Computed values

compound, space group, theory, V/N [Å³ per atom]
cobalt nickel silicide CoNiSi2, "Pmm2, orthorhombic", TPSS, 11.1
WTaAl10 intermetallic, "P312, trigonal", EAM (force field), 16.9